First-principles data

With PBEsol+D3, we obtain for BiSe2 (C2/m) (keeping the BiS2 lattice) a computed energy gap of 0.19 eV. Calculations on NbWMoS6 (Cm) (biaxially strained by +1.5% in the (010) plane) with r2SCAN+D3(BJ) yield a cell length a of 12.37 Å, a b of 3.219 Å, a cell parameter along the c axis of 9.738 Å, a D_calc of 5.582 g/cc, a mean nearest-neighbour distance of 2.416 Å and a shortest Mo–X distance (X in the first shell) of 2.412 Å. Calculations on ScSb3Se2Te4 (Pm) with PET-OMat-S+D3(BJ) (machine-learned potential) yield a G_VRH of 20.00 GPa and an E_VRH of 50.73 GPa. As measured, SiO2 (alpha, P3121) has a formation enthalpy of -3.1471 eV/atom (298 K). Calculations on SiO2 (P6222) with PBEsol yield a ΔE_f of -2.86 eV per atom. With rVV10, we obtain for MgCdPb2O4 (I4mm) (-0.8% biaxial strain in the (001) plane) an average volume per atom of 18.1 Å3/atom. With PET-OMat-S (machine-learned potential), we obtain for Sr4Bi3 (I-43d) a ΔE_f of -0.87 eV per atom. Calculations on Pb2MgBr6 (P-3m1) (keeping the Ba2MgBr6 lattice) with PBE yield a mean nearest-neighbour distance of 2.915 Å and an average Pb-site bond length (8 nearest neighbors) of 3.341 Å. Calculations on CuAu-ordered Ga2PAs with PBE (remark: doubtful) yield a static dielectric constant κ of 14.9. Calculations on Y6ScAlN8 (R-3m) with PET-OMAD-S (machine-learned potential) yield an average volume per atom of 13.1 Å3/atom. With PBE+D4, we obtain for AlInGa4P4As2 (Cm) (biaxially strained by +2% in the (100) plane) an effective mass of electrons of 0.08 mₑ. With PET-MAD-S 1.6 (machine-learned potential), we obtain for ZnPbZr2S6 (Pmm2) an average volume per atom of 27.2 Å3/atom. With TPSS, we obtain for ZrNbRu2Si2 (Pm) a DOS within ~0.4 eV of E_F of 0.616 states/eV per atom. Calculations on Ba2TiSnO6 (P4/mmm) (+4.5% uniaxial strain along [110], other dimensions held) with HSE06 yield a computed minimum direct band gap of 3.054 eV. With PBEsol, we obtain for Au2ZnSiS4 (I-42m) (at 4 GPa) an effective mass of electrons of 0.10 mₑ. Calculations on KLaRu2S6 (P4/mmm) with PBE yield an average volume per atom of 20.8 Å3/atom. Calculations on TaNbP2 (Imm2) (+1.2% biaxial strain in the (010) plane) with r²SCAN (remark: without LO-TO splitting) yield a highest Γ-point phonon frequency of 393 cm-1. In experiments on MgAg (beta', Pm-3m) at ambient pressure, the density is 6.089 g/cm³ (single crystal, 150 K). In experiments on MgAg (B2, Pm-3m) at ambient pressure, a = 3.32 Å. Calculations on B2 MgAg (Pm-3m) (under 6 GPa pressure) with PBEsol yield a cell length a of 3.206 Å, a D_calc of 6.663 g/cc, a mean nearest-neighbour distance of 2.776 Å, a shortest Mg–X distance (X in the first shell) of 2.776 Å, a first-shell Mg bond distance (max.) of 2.776 Å and a relative change in volume ΔV/V_0 of -6.684 %. Calculations on a nanosheet of ZrSeTe with PBE yield a work function of 4.98 eV. With PBE+D3(BJ), we obtain for Mo2PTe2 (R-3m) a cell length a of 3.728 Å, a D_calc of 7.587 g/cc and a mean nearest-neighbour distance of 2.567 Å. With PET-OMAD-S (machine-learned potential), we obtain for Ag5CuSn2 (Pmm2) an average volume per atom of 17.4 Å3/atom. Calculations on WMoN2 (Pmm2) with MACE-MPA-0 (machine-learned potential) yield an average volume per atom of 9.9 Å3/atom. Calculations on MgMnSe2 (Cm) with PET-OMat-S+D3(BJ) (machine-learned potential) yield a B_0 of 51 GPa. Calculations on Cr2Tl (I4/mmm) (+1.5% uniaxial strain along [001]) with r²SCAN yield a lowest q = 0 optical phonon frequency ν_opt (minus sign if imaginary) of 119.3 cm-1. Calculations on InTaS2Se2 (Pm) (+1% biaxial strain in (100), no Poisson relaxation) with PBE+D3(BJ) yield a computed minimum direct band gap of 0.404 eV. Calculations on InScO3 (R32) with PBE yield a ΔE_f of -2.52 eV per atom. Calculations on BaSrTi2O6 (P4mm) (-2% biaxial strain in the (110) plane) with PET-OMAD-S (machine-learned potential) yield a ΔE vs. the undeformed cell of 9.128 meV/atom and a mean biaxial stress (tension positive) of -6.291 GPa. With PBEsol, we obtain for SrCu3Ru4O12 (Im-3) a magnetic moment per atom of 0.00 Bohr magnetons per atom. With PBEsol, we obtain for Sc4YBN6 (P3m1) a ΔE_f of -1.35 eV per atom. Calculations on GeSi5C5Sn (Cm) with PET-OMat-S (machine-learned potential) yield a ΔE_f of 0.23 eV per atom. With PET-OMAD-S (machine-learned potential), we obtain for GaAlP2 (P3m1) (under 8 GPa pressure) an average volume per atom of 18.7 Å3/atom. Calculations on Ti2NbMoN4 (P3m1) with TPSS yield a DOS within ~0.2 eV of E_F of 0.641 states/eV per atom. Calculations on Cd3NiCr8O16 (Cm) with PBE+U yield a maximum atom-resolved spin moment of 2.950 Bohr magnetons.